Formula, Space group, Case, Functional, Remark, Result
InSb (space group F-43m) doped with 4.5×10²⁰ cm⁻³ Si occupying 3.12% of the Sb sublattice, -, "ordered neutral dopants, r2SCAN+rVV10 lattice parameters of the pristine host, spin-orbit coupling neglected", TASK on r²SCAN geometries, the same calculation in HSE06 missed its lab check, calculated change in the band gap (undoped host with as many holes in jellium) 0.003 eV; rise of the absorption edge (undoped host with as many holes in jellium) 0.410 eV; optical effective mass (undoped host with as many holes in jellium) 0.364 m_e; unscreened plasma energy (undoped host with as many holes in jellium) 1.31 eV
amorphous In-Ga-Zn oxide (In:Ga:Zn = 1:4:1), -, "O atom (bonded to 1 In and 2 Ga; 2.87 Å from the defect) at interstitial H (charge +1; as a hydroxyl; nearest metals Ga at 2.4 Å, In at 2.8 Å, Ga at 2.8 Å, Ga at 3.0 Å and In at 3.1 Å)", LAK on r²SCAN geometries, such values missed their lab check; a learned potential made the glass, quadrupole coupling C_Q of ¹⁷O 5.06 MHz
CuCl2(s), C2/m, etch reaction CuCl2(s) + PF3(g) → CuCl2(PF3)(g), r²SCAN+rVV10, -, overall reaction energy per atom removed 1.15 eV
a-HfO2 (6.7 OH/nm²), -, "surface Hf atom (bonded to 6 O, and to O of the adsorbate; 1.5 Å below the adsorbate-free surface's top heavy atom) beside intact adsorbed HCHO, areal coverage of 0.84 per square nanometer", PBEsol ΔSCF on r²SCAN+rVV10 geometries, "its lab check passed, but had no case like this; one small patch, and a learned potential made the glass; its calibration, in a metal, may not carry over; at best metastable, as a reacted form is lower; a bond of the surface opens; less sure for a transition metal in a compound", "core-level Hf 4f7/2 binding energy (from the vacuum level of the adsorbate-free surface, calibrated to one measured line) 21.00 eV"
the reaction Ir(Me-amd)(CO)2* + O* → Ir(Me-amd)(CO)* + CO2* on Ir(111) precovered with 7.4 O per nm², -, "1.61 nm² cell, Me-amd: N,N'-dimethylacetamidinate", rev-vdW-DF2, "this method missed its lab check on clean surfaces' barriers; the barrier may be too high, as the path starts above the reactants' lowest state; the barrier may be too low, as DFT didn't follow the whole path; DFT didn't follow the whole path", activation barrier from the separately adsorbed reactants 1.68 eV
wurtzite AlN, "P63mc, No. 186", "Ga-for-Al substitution paired with a vacancy on the Al sublattice (Ga_Al–V_Al), charge -2, spin 1/2, about Cs symmetry, nucleus: N with 4 Al at 1.89 to 1.90 Å, 2.89 Å from the atom with the most spin, mean of 2 alike", HSE06, -, isotropic ¹⁴N hyperfine coupling a 3.88 MHz; axial ¹⁴N hyperfine coupling b (A∥ = a + 2b) 2.06 MHz; quadrupole coupling eQVzz/h of ¹⁴N -0.07 MHz; net spin on the atom (in its Voronoi cell) 0.034 electrons; net s spin on the atom (in its PAW sphere) 0.002 electrons; net p spin on the atom (in its PAW sphere) 0.026 electrons
a-InGaO (In:Ga = 2:1), -, "Ga atom (with a share of the trapped electrons; neighbours O at 1.83, 1.86 and 1.91 Å; nearest metal In at 2.64 Å; 3.37 Å from the defect) at interstitial H (charge -1; as a hydroxyl; nearest metals In at 2.6 Å, In at 2.8 Å, In at 2.8 Å, In at 2.8 Å and Ga at 2.8 Å)", r2SCAN, "not checked against measurements; a learned potential made the glass; metals trap two of the electrons, and in HSE06 such forms are almost never as stable as charge +1; includes a lasting rearrangement of the glass; without the cell's charged background, about 0.2 eV higher per unit of positive charge; with the core hole its sign may differ", initial-state Ga 1s binding-energy shift (relative to its element's mean in the defect-free film) 0.33 eV; initial-state Ga 1s binding-energy shift (relative to the same atom without the defect) 0.73 eV
W-precovered (18.5 atoms/nm²) Si termination of tetragonal WSi2(112) with one I adatom added, -, 1.24 nm² of surface per periodic cell, rev-vdW-DF2, the layer is metastable, net Bader charge on the adsorbate -0.42 e; work function change on adsorption -0.14 eV; highest harmonic wavenumber of the adsorbate 127 cm-1
rocksalt Al0.75Sc0.25N co-doped with 2.08% Hf on the cation sublattice and 2.08% C on the anion sublattice, -, "cell and ions relaxed to zero stress, single Al35Sc12HfCN47 SQS cell", HSE06 on r²SCAN+rVV10 geometries, the same calculation in r2SCAN+rVV10 missed its lab check, energy relative to the wurtzite phase 155.6 meV per formula unit
the aqueous cleavage of the Si-O bond of Si(OSiH3)(OH)2-OSiH3 (a cluster model of SiO2) by H3PO4, -, "no further explicit waters, etchant at 1 mol/L, associative path", ωB97M-V/SMD//B3LYP-D4, this method missed its lab check, "Gibbs energy barrier at 25 °C (largest rise from the reactants or any minimum reached first) 78.5 kJ/mol; log10 of the Eyring rate per bond in s⁻¹ (25 °C, 1 mol/L of etchant) -1.0; log10 of the second-order Eyring rate constant per bond in L mol⁻¹ s⁻¹ (25 °C, dilute limit) -1.0"
a-InZnO (In:Zn = 1:3), -, "Zn atom (bonded to 4 O at 2.00 to 2.06 Å), quenched, defect-free, sample ID 7", r²SCAN with semicore states, such values missed their lab check; a learned potential made the glass, quadrupole coupling C_Q of ⁶⁷Zn 35.4 MHz
zinc-blende GaAs, -, "Mg-for-Ga substitution paired with a Li interstitial (Mg_Ga–Li_i), charge 0, C2v symmetry, local vibrational mode: the highest of 6, shared by the defect's Mg and Li", r2SCAN, -, share of the mode's kinetic energy (on the defect's Li) 0.75; share of the mode's kinetic energy (on the defect's Mg) 0.16; share of the mode's kinetic energy (on an As 2.48 Å from the defect's Li) 0.03; angle of the motion from a ⟨100⟩ direction (for the defect's Li) 17 degrees